DFT results

KFePt2O6 (P-31m), temperature: 300
functional: Boltzmann equation in r2SCAN+U
remark: without scattering by spins
average lattice thermal conductivity at room temperature from the Boltzmann transport equation with r2SCAN+U: 5.94 W/m·K
lattice thermal conductivity κ_l along the lowest-conductivity direction, calculated with r²SCAN+U at room temperature: 0.99 W/m·K
κ_L,max/κ_L,min (r2SCAN+U, 300 K): 8.5